Computed values

compound & symmetry & system & method & remark & result & experimental value \\
\hline
AgBrCl & - & neutral bromine monovacancy in a sheet, 36-site supercell & r2SCAN & - & density of states within about 0.4 eV of the Fermi level 0.750 states/eV per atom & - \\
jacobsite (manganese ferrite) & - & - & r2SCAN & - & density of states within about 0.4 eV of the Fermi level 0.394 states/eV per atom; spin polarisation near the Fermi level 39.49 %; largest spin moment on one atom 4.238 μB & ordered moment = 4.6 μB (spinel, powder, for Mn, 4.2 K, mean over tetrahedral A site, about 81% Mn, rest Fe, neutron diffraction) \\
Y$_3$Fe$_2$B$_2$N$_3$ & I4/mmm & - & PBEsol & - & density of states within about 0.4 eV of the Fermi level 0.291 states/eV per atom; spin polarisation near the Fermi level -19.12 %; largest spin moment on one atom 1.341 μB & - \\
TaW$_3$Mo$_2$N$_6$ & P3m1 & - & r2SCAN & - & density of states within about 0.4 eV of the Fermi level 0.643 states/eV per atom & - \\
Si$_7$C & Pm & - & HSE06 & - & density of states within about 0.4 eV of the Fermi level 0.037 states/eV per atom & - \\
Au5Sn & R32 & Mo substituting for Sn, 1 in 4 & optB86b-vdW & - & density of states within about 0.4 eV of the Fermi level 0.442 states/eV per atom & - \\
Nb2CN & P-6m2 & Si substituting for C, 1 in 8 & HSE06 & - & density of states within about 0.4 eV of the Fermi level 0.329 states/eV per atom & - \\
Pd8TeS & P-4 & - & rSCAN & - & density of states within about 0.4 eV of the Fermi level 0.516 states/eV per atom & - \\
Ca2In3 & Fdd2 & - & HSE06 & - & density of states within about 0.4 eV of the Fermi level 0.373 states/eV per atom & - \\
Co$_2$NiAl & R3m & zinc-on-aluminum substitution (next to 6 Al and 6 Co), dopant: Zn, 12.5% & PBEsol & - & density of states within about 0.4 eV of the Fermi level 1.029 states/eV per atom; spin polarisation near the Fermi level -45.06 %; net spin moment of the cell 25.16 μB; largest spin moment on one atom 1.711 μB & - \\
ZrTiSi & P31m & - & PBEsol & - & density of states within about 0.4 eV of the Fermi level 0.790 states/eV per atom & - \\
Ti3Se4 & P63/m & Zr substituting for Ti, 1 in 12 & HISS & doubtful: the average over energy may be far from the value at the Fermi level itself, and can even change the other way & density of states within about 0.4 eV of the Fermi level 0.319 states/eV per atom & - \\
rocksalt indium phosphide & Fm$\bar{3}$m & hafnium-on-indium substitution, dopant: Hf, 6.25% & r2SCAN & - & density of states within about 0.4 eV of the Fermi level 0.398 states/eV per atom & - \\
Th3P4-type La$_3$Se$_4$ & - & - & LDA & - & density of states within about 0.4 eV of the Fermi level 0.722 states/eV per atom & - \\
Ti$_2$Nb$_2$Ge$_7$Si & C2 & - & vdW-DF3-opt1 & - & density of states within about 0.4 eV of the Fermi level 0.367 states/eV per atom & - \\
Rh$_2$MoO$_6$ & P4$_2$/mnm & neutral oxygen monovacancy (site 2 of 2), 36-site supercell & r2SCAN & - & density of states within about 0.4 eV of the Fermi level 0.277 states/eV per atom & - \\
Ti$_9$ZnIn$_2$ & P4/mmm & neutral titanium monovacancy (site 4 of 4), 24-site supercell & r2SCAN & - & density of states within about 0.4 eV of the Fermi level 1.247 states/eV per atom & - \\
SrAg$_2$Si$_2$ & I4/mmm & neutral strontium monovacancy, 25-site supercell & rSCAN & - & density of states within about 0.4 eV of the Fermi level 0.349 states/eV per atom & - \\
SrNi$_4$O$_8$ & R$\bar{3}$m & silicon-on-oxygen substitution (site 1 of 2), on 1 of 16 sublattice sites & vdW-DF-cx & - & density of states within about 0.4 eV of the Fermi level 0.524 states/eV per atom; spin polarisation near the Fermi level 28.54 %; net spin moment of the cell 7.899 μB; largest spin moment on one atom 1.332 μB & - \\
MgLu2Ge2 & P4/mbm & In substituting for Ge, 1 in 12 & HISS & - & density of states within about 0.4 eV of the Fermi level 0.233 states/eV per atom & - \\
RaPtBiO$_6$ & P312 & neutral oxygen self-interstitial, 27-site supercell & r²SCAN+rVV10 & - & density of states within about 0.4 eV of the Fermi level 0.669 states/eV per atom & - \\
Hf2ZrNbS8 & P3m1 & - & HISS & - & density of states within about 0.4 eV of the Fermi level 0.157 states/eV per atom & - \\
TiNb$_2$TaCo$_4$Si$_4$ & Pmm2 & - & HSE06 & - & density of states within about 0.4 eV of the Fermi level 0.493 states/eV per atom & - \\
Sr2GaTe4 & P21/m & - & TM & - & density of states within about 0.4 eV of the Fermi level 0.081 states/eV per atom & - \\